Simulation summary

PBE+D3(BJ) gives a sheet of NbSnS4 (space group C2/m) (2 layers) an average nearest-neighbor distance of 2.475 Å, a thickness excluding van der Waals radii of 8.595 Å and a mean interlayer d-spacing of 5.637 Å.

As measured, WTe2 (1T') has a band gap of 0.06 eV (monolayer, film, epitaxial, approximate, spin-orbit gap, STS and ARPES). PBE0@PBE predicts that 2H-tungsten ditelluride (space group P6<sub>3</sub>/mmc, #194) (+2.4% biaxial strain in the (0001) plane) has a computed widest band gap in the vicinity of the Fermi level of 1.635 eV and a computed E<sub>gap</sub> (HOMO-LUMO) of 1.635 eV.

PBEsol predicts that hexagonal intermetallic CuBi (space group P6<sub>3</sub>/mmc, #194) (remark: doubtful: the average over energy may be far from the value at the Fermi level itself, and can even change the other way) has an electronic DOS in a window of about ±0.4 eV centered on the Fermi energy of 0.412 states/eV per atom.

r2SCAN gives orthorhombic niobium molybdenum arsenide NbMoAs<sub>2</sub>(100) surface (space group Imm2, #44) (6.7 Å thick) (remark: doubtful: it includes the strain energy of another functional's geometry) a surface energy σ of 2.02 J m-2.

LDA predicts that a V<sub>O</sub> (q = 0) center (site 4 of 4) in monoclinic lanthanum tantalate (space group P2<sub>1</sub>/c, #14) (pure-element reservoirs, 24-atom supercell) (remark: doubtful: it includes the strain energy of another functional's geometry) has an E<sub>f</sub> of 6.94 eV.

r2SCAN gives orthorhombic hafnium titanium silicide HfTi<sub>3</sub>Si<sub>8</sub> (space group C222, #21) an electronic DOS in a window of about ±0.4 eV centered on the Fermi energy of 0.339 states/eV per atom.

PBEsol gives monoclinic indium aluminum arsenide InAl<sub>3</sub>As<sub>4</sub>(010) surface (space group Cm, #8) (4.1 Å thick) an electron affinity (EA) of 3.77 eV.

rev-vdW-DF2 predicts that a sheet of GaS (space group R-3m) (1 layer) has a cleavage energy of 0.26 J m-2.

As measured, Ir2P (Fm-3m) has a = 5.546 Å (cubic). PBE gives Ir2P (space group Fm-3m) an a-axis length of 5.590 Å.

MACE-MPA-0 (machine-learned potential) predicts that tetragonal lanthanum ruthenium phosphide LaRu<sub>2</sub>P<sub>2</sub>(101) surface (space group I4/mmm, #139) (7.5 Å thick) has a surface energy σ of 1.31 J m-2.

PBE+D3(BJ) gives a V<sub>Mg</sub> (q = 0) center (11-fold site) in orthorhombic lithium magnesium bismuth arsenide Li<sub>2</sub>Mg<sub>2</sub>BiAs (space group Pmm2, #25) (36-site supercell) an electronic DOS in a window of about ±0.4 eV centered on the Fermi energy of 0.183 states/eV per atom.

PBE predicts that L12 MnZn<sub>3</sub>(111) surface (6.6 Å thick) (remark: not the ground state) has an electronic DOS in a window of about ±0.2 eV centered on the Fermi energy of 0.558 states/eV per atom and a highest spin moment of any atom of 3.643 μ_B.

r2SCAN predicts that a sheet of AlGaTeSe (remark: doubtful) has an electron affinity (EA) of 3.61 eV.

SCAN gives CaCu5-type lanthanum pentanickel (space group P6/mmm, #191) a net magnetization of 0.29 μB per atom.

PBE gives orthorhombic intermetallic W<sub>3</sub>Mo<sub>2</sub>(010) surface (space group Fmmm, #69) (9.0 Å thick) a work function φ of 4.75 eV.

PBEsol+D3(BJ) predicts that orthorhombic Ga<sub>2</sub>AlPAs<sub>2</sub> (space group Imm2, #44) has a computed lowest direct bandgap of 1.424 eV.